Computed values

| crystal | symmetry | system | theory | remark | result |
|---|---|---|---|---|---|
| BaSr3O3 | Imm2 | - | vdW-DF3-opt2 | doubtful: the gap is so narrow that the bands may be inverted | hole effective mass (harmonic mean over directions) 0.493 mₑ |
| InSnTe | R-3m | - | HSE06+D3(BJ) | - | calculated Eg (direct) 0.301 eV |
| rhombohedral Sc2PAs | R-3m | - | MACE-MPA-0 (machine-learned potential) | - | volume per atom 19.7 Å³/atom |
| orthorhombic ZnSnAsP | I2_12_12_1 | ε = +3.6% along [100], all other strain components zero | GLLB-SC | - | hole effective mass (harmonic mean over directions) 0.090 mₑ |